Calculated properties

Nb2TaSi2(100) surface (P4/mbm, #127), 13.4 Å thick film by r2SCAN -> work function φ 4.29 eV
Co3Ag2Al (C2/m), (100) surface, 12.2 Å film by r2SCAN -> work function φ 4.04 eV
Au2Sc2Mg(100) surface (P4/mbm, #127), 15.3 Å thick film by r2SCAN+D3(BJ) -> work function φ 3.49 eV
Ta2Mo5 (R-3m), (10-11) surface, 11.4 Å film by r2SCAN -> work function φ 3.86 eV
Ir3Sc4(0001) surface (R-3m, #166), 14.6 Å thick film by HSE06 -> work function φ 2.90 eV
InAuHf(001) surface (Cmcm, #63), 8.4 Å thick film by rev-vdW-DF2 -> work function φ 4.13 eV
Nb2PdTe6, Mo incorporated on the Nb sublattice in a sheet, sublattice concentration 1/6 by r2SCAN -> work function φ 4.68 eV
Zn2AgAu2Sr(11-20) surface (P-3m1, #164), 6.7 Å thick film by r2SCAN+D4 -> work function φ 3.67 eV